Calculated properties

Formula & Symmetry & Theory & Remark & Magnetization M [μB/atom] \\
\hline
orthorhombic AlSm3S6 & Cmc21 & BEEF-vdW & 4f moments left out & 0.00 \\